DFT results

When copper germanium telluride in Imm2, #44 is calculated with r2SCAN, the average volume per atom is 26.8 Å3/atom.
We ran r2SCAN on zinc blende beryllium sulfide (uniaxially strained by +2% along [001]) and found that its average volume per atom is 14.6 Å3/atom.
We ran r2SCAN on Si₄GeSn₃ in Cmm2, #35 (+4.5% biaxial strain parallel to (001)) and found that its a-axis lattice constant is 8.615 Å, its length of lattice vector b is 8.726 Å, its c-axis lattice parameter is 5.714 Å, its crystallographic density D_x is 4.184 g/cm^3, its average nearest-neighbor distance is 2.542 Å and its distance from silicon to the closest atom in its first coordination shell is 2.484 Å.
We ran HSE06 on HfBa₂S₂Se₂ in I4/mmm, #139 (+2.4% equibiaxial strain in (001), other strain components zero) (remark: without LO-TO splitting) and found that its top zone-centre optical mode is 294 cm-1.
We ran PBEsol on Rb2NbSeBr3Cl2 in Fmm2 and found that its ΔH_f is -1.45 eV atom⁻¹.
When Li₂AuHf in F4̄3m, #216 is calculated with r2SCAN, the crystallographic density D_x is 9.748 g/cm^3, the average nearest-neighbor distance is 2.782 Å, the a-axis lattice constant is 6.425 Å and the average nearest-neighbor distance at the 8-coordinate Li site is 2.782 Å.
We ran HSE06+BSE on InNaRb₂Cl₄ in P2/m, #10 and found that its refractive index n at 589 nm with electron-hole interaction is 2.029.
We ran r²SCAN+SOC on In₄AgAu in P4/mmm, #123 and found that its average volume per atom is 23.7 Å3/atom.